{"formula": "gas-phase reaction GeCl3(acac) → GeCl3 + acac", "case": "acac: acetylacetonato", "xc": "PBE0-D3(BJ)", "shortest Ge-O distance to the leaving ligand in the reactant [Å]": 1.850, "d_max(Ge-O) to the leaving ligand in the reactant [Å]": 2.009, "Wiberg-Mayer bond order to the leaving group (total)": 0.97, "sum of Bader atomic charges over the leaving ligand in the reactant [e]": -0.58, "electronic dissociation energy to unrelaxed fragments [kJ/mol]": 375}
{"formula": "gas-phase reaction GeMe3(hfac) → GeMe3 + hfac", "case": "hfac: hexafluoroacetylacetonato", "xc": "PBE0-D3(BJ)", "shortest Ge-O distance to the leaving ligand in the reactant [Å]": 1.869, "d_max(Ge-O) to the leaving ligand in the reactant [Å]": 3.015, "Wiberg-Mayer bond order to the leaving group (total)": 0.61, "k_rel (relaxed force constant) of the bond undergoing dissociation [N/m]": 214, "sum of Bader atomic charges over the leaving ligand in the reactant [e]": -0.78, "electronic dissociation energy to unrelaxed fragments [kJ/mol]": 416}
{"formula": "the gas-phase reaction Ge(mmp)2 → Ge(mmp) + mmp", "case": "mmp: 1-methoxy-2-methyl-2-propoxo", "xc": "PBE0-D3(BJ)", "shortest Ge-O distance to the leaving ligand in the reactant [Å]": 1.854, "d_max(Ge-O) to the leaving ligand in the reactant [Å]": 2.357, "Wiberg-Mayer bond order to the leaving group (total)": 0.95, "sum of Bader atomic charges over the leaving ligand in the reactant [e]": -0.66, "electronic dissociation energy to unrelaxed fragments [kJ/mol]": 412}